First-principles data

SiGe (110) covered by InGaP2 (100) [zincblende (110)] by r2SCAN+rVV10 (remark: not checked against measurements) → band offset VBM(InGaP2) − VBM(SiGe) -0.58 eV, band offset CBM(InGaP2) − CBM(SiGe) 0.12 eV
Ho2O2Se (0001) covered by AlAsO4 (0001) by r2SCAN+rVV10 with HSE06 band edges (remark: 4f levels left out) → band offset VBM(AlAsO4) − VBM(Ho2O2Se) -4.32 eV, band offset CBM(AlAsO4) − CBM(Ho2O2Se) -1.05 eV
F-43m TaRuSb(100) on Fm-3m SrS(100) by r2SCAN+rVV10 with HSE06 band edges → band offset VBM(TaRuSb) − VBM(SrS) 2.51 eV, band offset CBM(TaRuSb) − CBM(SrS) 0.34 eV
TeO2 (100) covered by Ba2HfS4 (001) by r2SCAN+rVV10 with HSE06 band edges → band offset VBM(Ba2HfS4) − VBM(TeO2) 0.97 eV, band offset CBM(Ba2HfS4) − CBM(TeO2) -1.53 eV
SiS2 (010) covered by Cu2CdSnTe4 (001) by r2SCAN+rVV10 with HSE06 band edges → band offset VBM(Cu2CdSnTe4) − VBM(SiS2) 2.62 eV, band offset CBM(Cu2CdSnTe4) − CBM(SiS2) -0.74 eV
InGaSb2 (112) [zincblende (110)] covered by FeGa3 (101) by r2SCAN+rVV10 with HSE06 band edges → band offset VBM(FeGa3) − VBM(InGaSb2) -0.32 eV, band offset CBM(FeGa3) − CBM(InGaSb2) 0.49 eV
AgGaS2 (110) covered by AlP (110), lattice match 2 by r2SCAN+rVV10 with dielectric-dependent hybrid r2SCAN band edges (remark: this method missed its lab check) → band offset VBM(AlP) − VBM(AgGaS2) 0.21 eV, band offset CBM(AlP) − CBM(AgGaS2) 0.10 eV
P42/mnm SnO2(110) on F-43m BAs(110) by r2SCAN+rVV10 with HSE06 band edges → band offset VBM(SnO2) − VBM(BAs) -2.74 eV, band offset CBM(SnO2) − CBM(BAs) -1.65 eV
Pca21 ZrO2(210) on R-3m LiCoO2(0001) by r2SCAN+rVV10 with HSE06 band edges → band offset VBM(ZrO2) − VBM(LiCoO2) -0.08 eV, band offset CBM(ZrO2) − CBM(LiCoO2) 1.17 eV; vs measured: the interface of ZrO2 with LiCoO2: valence band offset = 1.7 eV (in size, film, ZrO2 sputter-deposited on LiCoO2, XPS core levels)
NiCl2 (0001) covered by SrS2 (112) by r2SCAN+rVV10 with HSE06 band edges → band offset VBM(SrS2) − VBM(NiCl2) 2.74 eV, band offset CBM(SrS2) − CBM(NiCl2) 0.89 eV
P-1 HfZrO4(001) [baddeleyite (001)] on P42/nmc ZrO2(001) by r2SCAN+rVV10 with HSE06 band edges → band offset VBM(HfZrO4) − VBM(ZrO2) 0.58 eV, band offset CBM(HfZrO4) − CBM(ZrO2) 0.25 eV
F-43m ZnSe(111)A on P-3m1 SrZn2P2(0001) by r2SCAN+rVV10 with HSE06 band edges → band offset VBM(ZnSe) − VBM(SrZn2P2) -0.67 eV, band offset CBM(ZnSe) − CBM(SrZn2P2) 0.22 eV